First-principles data

formula  symmetry  method  result
tetragonal As4FeLa2Pd3  P-4m2  r2SCAN meta-GGA  resistivity–mean free path product along the worst axis 42.9 ×10⁻¹⁶ Ω m²
monoclinic Pd2Pt8Zr  C2/m  r2SCAN meta-GGA  plasma frequency ω_p 3.19 eV; Fermi velocity v_F (rms) 2.23 ×10⁵ m/s; bulk resistivity × electron mean free path 12.9 ×10⁻¹⁶ Ω m²; lowest free-carrier plasma energy 3.08 eV; maximum plasma frequency 3.30 eV; ρλ along the most favorable axis 12.2 ×10⁻¹⁶ Ω m²
monoclinic CuGaLa  C2/m  r2SCAN meta-GGA  N_5d(E_F) of La in states/(eV·La atom) 0.84; N_4f(E_F) of La in states/(eV·La atom) 0.10; N_3d(E_F) of Cu in states/(eV·Cu atom) 0.11; N_4s(E_F) of Ga in states/(eV·Ga atom) 0.027; N_4p(E_F) of Ga in states/(eV·Ga atom) 0.61
Ba2Ga3Sn  Fmmm  r2SCAN meta-GGA  N_5d(E_F) of Ba in states/(eV·Ba atom) 0.41; N_4s(E_F) of Ga in states/(eV·Ga atom) 0.003; N_4p(E_F) of Ga in states/(eV·Ga atom) 0.22; N_5s(E_F) of Sn in states/(eV·Sn atom) 0.006; N_5p(E_F) of Sn in states/(eV·Sn atom) 0.22
orthorhombic Co5In  Cmmm  r²SCAN + spin-orbit coupling  anisotropy constant K 0.56 MJ/m³; anisotropy energy E_ani 0.052 meV per magnetic atom; magnetic anisotropy field H_K 0.97 T; magnetic hardness parameter √(K/(μ₀M_s²)) 0.58; theoretical limit of the magnetic energy product (BH)_max 416 kJ/m³; spin part of the magnetisation 1.45 T
monoclinic Br6GdIr  C2  r²SCAN+rVV10  saturation magnetic polarisation J_s 0.34 T
orthorhombic Au14InPt  Amm2  r2SCAN meta-GGA  mean Bader basin volume V_Bader of Pt 18.4 Å3; mean Bader basin volume V_Bader of Au 17.7 Å3; mean Bader basin volume V_Bader of In 14.6 Å3
Pd8Zn3As2  Cmmm  r2SCAN meta-GGA  mean Bader basin volume V_Bader of Pd 17.3 Å3; mean Bader basin volume V_Bader of Zn 11.6 Å3; mean Bader basin volume V_Bader of As 15.1 Å3
NiMn2N2  I4/mmm  r2SCAN meta-GGA  n(Ni 3d) per atom summed over filled states 8.8; DOS-weighted average of E − E_F over occupied Ni 3d states -1.80 eV; n(Mn 3d) per atom summed over filled states 5.3; DOS-weighted average of E − E_F over occupied Mn 3d states -3.40 eV; n(N 2p) per atom summed over filled states 4.4; DOS-weighted average of E − E_F over occupied N 2p states -5.21 eV
triclinic BaBr8Fe2Rb  P-1  r²SCAN+U+rVV10  density of states at the Fermi energy 0.63 per eV per atom
orthorhombic Ga3La3Zn2  Cmcm  r2SCAN meta-GGA  imaginary part of the interband dielectric function at 0.5 eV 57; imaginary part of the interband dielectric function at 0.75 eV 44; imaginary part of the interband dielectric function at 1 eV 35; imaginary part of the interband dielectric function at 1.25 eV 33; imaginary part of the interband dielectric function at 1.5 eV 29; imaginary part of the interband dielectric function at 2 eV 26
monoclinic Ca2O6TaW  P21/m  r²SCAN+U  V_zz(Ta) 24.2 ×10²¹ V/m²; asymmetry parameter η of the Ta EFG tensor 0.04; size of the Ta NMR quadrupolar coupling C_Q 1856 MHz; highest zero-field quadrupole resonance frequency of the Ta nuclei 398 MHz; V_zz(W) -21.1 ×10²¹ V/m²; asymmetry parameter η of the W EFG tensor 0.09
Ti4NiRu  P4/mmm  r2SCAN meta-GGA  n(Ti 3d) per atom summed over filled states 2.9; DOS-weighted average of E − E_F over occupied Ti 3d states -1.55 eV; n(Ni 3d) per atom summed over filled states 8.8; DOS-weighted average of E − E_F over occupied Ni 3d states -2.50 eV; n(Ru 4d) per atom summed over filled states 7.4; DOS-weighted average of E − E_F over occupied Ru 4d states -2.76 eV
rhombohedral Na4Pm3PuS8  R-3m  r2SCAN meta-GGA  Pu spin moment magnitude (with SOC, without 4f moments) 4.56 μB; total spin magnetization (SOC included, 4f moments excluded) 4.85 μB per formula unit
KInVCl6  P-31c  r²SCAN+U+rVV10  centroid of the occupied V 3d PDOS (E_VBM = 0) -0.84 eV; n(Cl 3p) per atom summed over filled states 5.5; centroid of the occupied Cl 3p PDOS (E_VBM = 0) -3.49 eV
monoclinic CoCuF5  C2/c  r²SCAN+U  elastic constant C46 -8.7 GPa